Computed values

r²SCAN+rVV10 gives tetragonal Sr₈BiSb₅ [I-4] an average Bader volume of Sr of 21.5 Å^3, an average Bader volume of Bi of 55.0 Å^3 and an average Bader volume of Sb of 53.7 Å^3.
r²SCAN+rVV10 predicts that KSrInAs2 [C2/m] has a m_e* of 0.14 m0.